First-principles data

Task: estimate the r²SCAN with HSE06's shift result for a-La-Zr-Al-O-N (cation ratio La:Zr:Al = 44:35:21, N/(N+O) = 0.5) (remark: a learned potential made the glass).
Answer: calculated Tauc gap 3.25 eV and real part of the refractive index at 633 nm 2.371

Q: What does r²SCAN with HSE06's shift give for a-Ge–Te–Se (17 at.% Ge, 75 at.% Te and 8 at.% Se) (remark: a learned potential made the glass; this method failed a lab check: Tauc gap, between like materials)?
A: The calculated Tauc gap is 0.684 eV.

Task: estimate the r²SCAN with HSE06's shift result for amorphous zirconium silicon titanium hafnium oxide (Si/(Zr+Si+Ti+Hf) = 0.22, Ti/(Zr+Si+Ti+Hf) = 0.18, Hf/(Zr+Si+Ti+Hf) = 0.12) (remark: a learned potential made the glass).
Answer: calculated Tauc gap 4.45 eV and real part of the refractive index at 633 nm 2.071

Q: What does r²SCAN with HSE06's shift give for amorphous Zr36Hf26Nb23Sr15 oxide (remark: a learned potential made the glass)?
A: The calculated Tauc gap is 4.50 eV and the real part of the refractive index at 633 nm is 2.107.